Calculated properties

| crystal | symmetry | system | theory | remark | result |
|---|---|---|---|---|---|
| the gas-phase ion-pair formation e⁻ + Y(SiH3)Cl2 → Y(SiH3)Cl⁺ + Cl⁻ + e⁻ | - | - | ωB97M-V//ωB97X-D3(BJ) | not checked against measurements | thermochemical threshold energy at 0 K 8.16 eV |
| tetragonal niobium trialuminide | I4/mmm, #139 | F interstitial, p(F$_{2}$) = 1 bar, compound formation neglected | PBEsol on rescaled r2SCAN geometries | not checked against measurements; beyond the dilute limit, so only a formal value | log10 of the solubility in F atoms per host atom (100 °C) 2.9; log10 of the solubility in F atoms per host atom (400 °C) -0.2; log10 of the solubility in F atoms per host atom (800 °C) -1.5 |